| Compound | Space group | System | Functional | Remark | Result |
|---|---|---|---|---|---|
| GeH4 on unpassivated InP(110) | - | 0.68 intact molecules per nm² | ωB97M-V//r2SCAN+rVV10 | the same calculation in r2SCAN+rVV10 missed its lab check | ΔE_ads (negative means binding) -0.40 eV |
| zinc-blende ZnSe | - | interstitial manganese atom, chemical potentials referenced to the elemental phases | r2SCAN with HSE06 band edges | a lower state may be missing; not checked against measurements | formation energy with the Fermi level at midgap 1.03 eV; thermodynamically stable charge state at E_F = E_VBM + E_g/2 2 e |
| InAlP2(P-4m2):Te_P 1.56%, 3.4×10²⁰ cm⁻³ | - | ordered alloy, periodically repeated neutral dopants, lattice constants fixed at the undoped r2SCAN values, no SOC | DFT (r2SCAN) | not checked against measurements | height of the conduction valley at 0.21 of the Γ-to-Z distance above the conduction band minimum in the pristine host 0.133 eV; change on doping in the energy of the conduction valley at 0.21 of the way from Γ to Z relative to the band edge 0.011 eV; undoped-host energy of the conduction-band valley at R measured from the conduction band minimum 0.264 eV; doping-induced change in the R conduction-valley energy relative to the CBM 0.014 eV |
| aqueous conversion of [Hf(C6H5O7)(H2O)5]⁺ (square antiprismatic, singlet, ligand bound by 1 alcohol O and 2 carboxyl O, protonated at carboxyl O) to [Hf(C6H5O7)(H2O)4]⁺ (capped trigonal prismatic, singlet, ligand bound by 1 alcohol O and 2 carboxyl O, protonated at carboxyl O) | - | balanced by liquid water; ligand, in any protonation state: citrate | r2SCAN-D4/SMD//B3LYP-D4 with no outer waters | not checked against measurements | standard Gibbs free energy change at 25 °C 5.0 kJ/mol |
| wurtzite BeO | P63mc | Re on Be's site, with the pure elements as reservoirs | hybrid DFT (HSE06) | a hybrid suits this metal reservoir poorly; not checked against measurements | E_f(q = 0, E_F = E_VBM) 11.45 eV; E_f(q = -1, E_F = E_VBM) 17.91 eV; E_f(q = -3, E_F = E_VBM) 33.39 eV; E_f(q = -4, E_F = E_VBM) 41.90 eV |
| Ge(100)-(2×1), with one OH and one H on each dimer, and every OH on the same side of the row | - | C atom (in C6H18N3Zr; bonded to 3 H and N; one of 6 alike) of the adsorbed product of the step O-H* + Zr(NMe2)4 → O-Zr(NMe2)3* + HNMe2, coverage 0.78 per nm² | PBEsol ΔSCF on r2SCAN+rVV10 geometries | its lab check passed, but had no case like this; the product may have lower forms | C 1s core-level binding energy (CLBE, from the surface's pre-adsorption vacuum level, aligned to one measured peak) 290.32 eV |
| adsorbed Al(CH3O)(CH3) on the Al-terminated ZrAl3(110) slab in the D0₂₃ structure | - | - | r2SCAN+rVV10//rev-vdW-DF2 | the same calculation in rev-vdW-DF2 missed its lab check | ΔE_form (ref. Al(s), CH4(g), H2O(g), H2(g)) -0.60 eV |
| ScF3(100) at its sixfold site | - | ligand transfer F* + AlCl(CH3)2 → CH3* + AlFCl(CH3), which hands CH3 to a top Sc atom (originally bonded to 6 F), 1.62 nm² cell | r2SCAN+rVV10 | not checked against measurements | adsorption energy E_ads prior to reaction, with negative values for exothermic adsorption -2.39 eV; E_rxn, isolated reactants to isolated products 0.70 eV; energy of the adsorbed product state with respect to the separated reactants -2.19 eV; desorption energy of the gaseous reaction product 2.89 eV |
| Ti2CN | I4_1/amd | vacancy-assisted antimony migration, alloy with ordered site occupancy, diffusing atom at a Ti lattice site, forming a pair with a missing Ti atom | DFT (r2SCAN) | - | Bader charge of Sb in the lowest-energy configuration 2.13 e; magnetic moment of Sb in the lowest-energy state 0 Bohr magnetons; relaxation volume in the lowest-energy state 4.6 Å^3; shortest Sb-C distance in the lowest-energy state 2.10 Å; shortest Sb-N distance in the lowest-energy state 2.17 Å |
| amorphous indium gallium oxide with an atomic In:Ga ratio of 1:2 | - | In atom (bonded to 6 O at 2.05 to 2.38 Å), melt-quench model no. 4, without defects | r2SCAN with semicore states | such values missed their lab check, which had only other elements; a learned potential made the glass | C_Q(¹¹⁵In) -211 MHz |
| the aqueous cleavage of the Hf-O bond of Hf(OH)3-OTi(OH)3 (a cluster model of doped or mixed HfO2) by HCl | - | 3 further explicit waters, etchant at 1 mol/L, its parts already together, a path on which the metal first binds the new group | r2SCAN-D4/SMD//B3LYP-D4 | this method missed its lab check; includes the metal's uptake of water; the metal may hold too few waters; forms with a further bridge, which can be much lower, were left out | G_rel of the product complex (25 °C, reference: infinitely separated reactants) -56.0 kJ/mol |
| reconstructed bare monoclinic HfO2(001) with O then replaced by 2 F at 11.4 per nm² | - | recoil ejection of HfF4 from the surface, kick away from the surface along its normal, on HfF4 as a whole incl. bridging ligands, 2 Hf-O, 1 Hf-F and 4 F-Hf anchoring bonds, Hf 1.22 Å below the topmost atom, 1.06 nm² cell, 0 K | HSE06 on r2SCAN geometries | not checked against measurements | energy to remove a neutral HfF4 fragment to infinity without any relaxation 13.02 eV |
| splitting of surface-bound NiCl2 into adsorbed NiCl and one chlorine adatom on the silicon-terminated (111) face of NiSi2 precovered with 15.6 nickel atoms per square nanometer | - | in-plane cell area 1.15 nm² | RPBE//rev-vdW-DF2 | - | forward activation barrier from the adsorbed reactant 0.48 eV; reverse activation barrier from the separately adsorbed products 0.17 eV; transition-state level on the energy profile, with the gas-phase reactant as zero -2.05 eV |
| beta-Ga2O3 | C2/m | molybdenum replacing gallium, charge +1, spin 1, on the Ga site with 6 O at a mean 2.00 Å, about C1 symmetry, nucleus: Ga with 4 O at 1.82 to 1.87 Å, 3.4 Å from the atom with the most spin | hybrid DFT (HSE06) | the sign means little, as η is near 1 | e²qQ/h for ⁶⁹Ga -22.7 MHz; EFG asymmetry (V_xx − V_yy)/V_zz 0.91 |
| rhombohedral LaAlO3 | - | diffusion of interstitial manganese, path: the lowest for long-range travel along one line, charge 0 | hybrid DFT (HSE06) | rough, as the host's stress is far from linear; a rival form or path lies close; the supercell may bias an open shell's anisotropy; not checked against measurements | lowest eigenvalue of the saddle-point elastic dipole tensor relative to the orientation-averaged ground state (positive for lattice expansion) -7.2 eV; intermediate principal value of the saddle-point elastic dipole tensor relative to the orientation-averaged ground state (positive = expansive) -1.3 eV; maximum eigenvalue of the elastic dipole difference P_saddle − ⟨P_gs⟩, with ⟨ ⟩ the average over orientations (positive = expansive) 23.4 eV |
| bare Cu(111) | - | surface Cu atom (bonded to H and 9 Cu, and to Si of the adsorbate; 0.1 Å above the adsorbate-free surface's top heavy atom; one of 2 alike) beside intact adsorbed SiH2Me2, coverage 1.14 per nm² | r2SCAN on r2SCAN+rVV10 geometries | - | Cu Bader charge (ground state) -0.01 e; Bader charge of Cu with the core hole (hole charge included) 0.50 e |
| gaseous Co(EtCp)(OH) | - | name: (ethylcyclopentadienyl)(hydroxo)cobalt | G0W0@ωB97X-D3(BJ)//ωB97X-D3(BJ) | not checked against measurements | binding energy of the occupied level numbered 7 from the HOMO, degenerate sets counted once 10.4 eV; binding energy of the occupied level numbered 8 from the HOMO, degenerate sets counted once 10.4 eV; binding energy of the occupied level numbered 9 from the HOMO, degenerate sets counted once 10.7 eV; binding energy of the occupied level numbered 10 from the HOMO, degenerate sets counted once 10.9 eV; binding energy of the occupied level numbered 11 from the HOMO, degenerate sets counted once 12.0 eV; binding energy of the occupied level numbered 12 from the HOMO, degenerate sets counted once 12.2 eV |
| single-layer MoS2 | - | one impact of a neutral 25 eV F atom, normal incidence, impact line 1.44 Å from one top S atom and 1.89 Å from another top S atom, slab at 0 K, at peak force on the projectile | RPBE on r2SCAN geometries | not checked against measurements; one trajectory, not a mean | relative potential energy (reference: substrate at rest, projectile far from the surface) 5.92 eV |
| ZrSiO4 | I4_1/amd | fluorine–aluminum complex (F_O–Al_Si), charge -1, spin 1/2, about Cs symmetry, nucleus: Zr with 7 O at 2.16 to 2.34 Å and 1 F at 2.25 Å, with the most spin | DD-PBE0 on HSE06 geometries | hardly checked against measurements for such a metal; the orbital term is left out, and may be large; the isotropic part lacks core polarization | b(⁹¹Zr) (axial hf coupling, A∥ = a + 2b) 27.9 MHz |
| wurtzite AlN | - | vacancy–scandium complex (V_Al–Sc_Al), charge -3, atom: N with 3 Al at 1.78 to 2.32 Å and 1 Sc at 1.94 Å, 1.9 Å from the defect | PBEsol ΔSCF on r2SCAN geometries | such values missed their lab check | N 1s binding energy shift with respect to the pristine bulk -2.75 eV |
| low-density a-InGaZnO4 model with ρ = 4.75 g·cm⁻³ | - | O atom (of those within 4 Å) whose 1s level changes most at an O vacancy (charge +2) | r2SCAN with a full core hole | such values missed their lab check; a learned potential made the glass; some sites aren't minima in HSE06; some sites include a lasting rearrangement of the glass | average defect-induced shift in the oxygen K-edge absorption onset over 36 sites, each referenced to the same atom without the defect -0.13 eV; displacement of the oxygen K-edge absorption threshold energy from the same atom's defect-free value, minimum over 36 sites -1.16 eV; O K-edge absorption onset shift relative to the same atom without the defect, maximum over 36 sites 0.81 eV; 1σ scatter of the energy shift of the O K-edge XAS onset over 36 sites 0.51 eV; O K-edge XANES onset energy shift with respect to the same atom in the defect-free host, averaged over the 3 sites where the absorber is bonded to 2 Ga and 1 Zn 0.41 eV; O K-edge XANES onset energy shift with respect to the same atom in the defect-free host, averaged over the 5 sites where the absorber is bonded to 2 In and 1 Ga -0.44 eV |
| zinc-blende GaAs | F-43m | Si on Ga's site next to a vacancy of Ga, charge 0, spin 1, about C1 symmetry, nucleus: As with 4 Ga at 2.45 to 2.48 Å, 4.02 Å from the atom with the most spin | hybrid DFT (HSE06) | the ground state is unsure | eQV_zz/h at the ⁷⁵As nucleus 15.3 MHz; EFG asymmetry (V_xx − V_yy)/V_zz 0.48; atomic spin population (Voronoi partitioning) 0.046 electrons; atomic s spin population ρ_s (PAW sphere) 0.002 electrons; spin-up minus spin-down p occupation in the atom's PAW sphere 0.026 electrons |
| W(110), with half a layer of O in threefold hollows (2×1) | - | band of the antisymmetric N-C stretch of CH3 bonded to N (mixed with the rock of CH3 bonded to N; one mode per cell) at the reacting site after the step SiMe3(NMe2) → SiMe3* + NMe2*, 1.1 nm² cell | r2SCAN+rVV10 | not checked against measurements; the product may have lower forms | infrared intensity I_⊥ (per cell, field perpendicular to the surface plane) 0.1 km/mol |
| amorphous In-Ga oxide (In:Ga = 3:1) | - | O atom (of a hydroxyl; neighbours Ga at 2.05 Å (which has 6 O), In at 2.15 Å (6 O); H at 0.973 Å; 0.97 Å from the defect) at interstitial H (charge +1; as a hydroxyl; nearest metals Ga at 2.2 Å, In at 2.6 Å, In at 3.0 Å, Ga at 3.1 Å and In at 3.2 Å) | HSE06 ΔSCF on r2SCAN geometries | a learned potential made the glass; without the cell's charged background, about 0.2 eV higher per unit of positive charge | XPS chemical shift ΔE_b of the O 1s level relative to its mean in the defect-free film 1.45 eV |
| amorphous mixed oxide of indium, gallium and zinc in the atomic proportions 3:2:1 | - | In atom (bonded to 5 O; 3.64 Å from the defect) at interstitial H (charge -1; as H on metal; nearest metals Ga at 1.7 Å, Ga at 1.9 Å, Ga at 2.8 Å, Ga at 2.9 Å and In at 3.3 Å) | DFT (r2SCAN) | such values missed their lab check, which had only other elements; a learned potential made the glass; usually not the lowest form at this charge | C_Q(¹¹⁵In) -345 MHz; electric-field-gradient (EFG) asymmetry η 0.17 |
| C_O-H complex near the a-HfO2/a-InGaZn4O7 interface | - | 0.2 Å deep in a-HfO2, measured from interface 1 | HISS | one site in one model; the glass itself may hold the carrier; the passivant doesn't stay bonded at the defect; includes a wider rearrangement of the stack; an unsure charge correction; the same calculation in HSE06 missed its lab check | ε(+7/+5) − E_VBM, a-InGaZn4O7 2.60 eV |
| the reaction HCl* → Cl* + H* on Al/Co-terminated CoAl(110) precovered with 7.7 Cl per nm² | - | 0.91 nm² cell | harmonic transition-state theory on RPBE//rev-vdW-DF2 | the saddle is mainly another motion than the bond's breaking | log10 of the reverse rate constant in s⁻¹ at 300 °C, per site at unit coverages 2.8 |
| vacancy-compensated Lu-doped Pca2₁ HfO2, Lu on 6.25% of cation sites and vacancies on 1.56% of O sites | - | (001) film with ε_xx = ε_yy = +2% in the film plane, one quasirandom Hf30Lu2O63 supercell, monodomain, index 1 for the long axis, index 3 for the polarization direction relative to fluorite | DFT (r2SCAN) | not checked against measurements | elastic constant C11 218 GPa; elastic constant C22 365 GPa; elastic constant C33 359 GPa; elastic constant C23 107 GPa; elastic constant C13 59 GPa; elastic constant C12 65 GPa |
| amorphous In-Ga-Zn oxide (In:Ga:Zn = 2:1:2) | - | O atom (bonded to 3 In and 1 Zn; 3.19 Å from the defect) at interstitial H (charge -1; as a hydroxyl; nearest metals Zn at 2.5 Å, In at 2.7 Å, In at 2.8 Å, In at 3.0 Å and Zn at 3.1 Å) | DFT (r2SCAN) | not checked against measurements; a learned potential made the glass; metals trap two of the electrons, and in HSE06 such forms are almost never as stable as charge +1; includes a lasting rearrangement of the glass; without the cell's charged background, about 0.2 eV higher per unit of positive charge; with the core hole its sign may differ | initial-state oxygen 1s core-electron binding energy minus its mean value in the film without defects -0.07 eV; initial-state O 1s core-level shift (CLS) from the same atom's binding energy in the pristine structure 0.19 eV |
| GaN | P63mc | Be on Ga's site at the threading edge (a-type) dislocation, Burgers vector 1/3⟨11-20⟩, line along [0001], glide plane (1-100), core structure: 5/7 ring, one defect per 10.4 Å of line | DFT (r2SCAN) | this method missed its lab check in Si | dislocation binding energy for a Fermi level 1.14 eV above the valence band maximum, positive if attractive 1.80 eV; dislocation binding energy for a Fermi level 1.99 eV above the valence band maximum, positive if attractive 1.05 eV |
| H transfer from adsorbed SiH3N(CH3)2 to the surface, leaving adsorbed SiH2N(CH3)2, on Si-terminated C54-TiSi2(111) already bearing 3.7 N(CH3)2 per square nanometer | - | in-plane cell area 1.36 nm² | optB88-vdW//rev-vdW-DF2 | the same calculation in rev-vdW-DF2 missed its lab check on clean surfaces' barriers; an adsorbed state may be short-lived; it may split as it lands; the layer rearranges into a higher form than its reference, and a lower one may exist | forward activation barrier from the adsorbed reactant 0.64 eV |
| clean (111) surface of rhodium | - | intact adsorbed SiMeCl3, coverage 1.01 × 10¹⁴ cm⁻² | r2SCAN on r2SCAN+rVV10 geometries | at best metastable, as a reacted form is lower | adsorbate-modified work function 4.33 eV |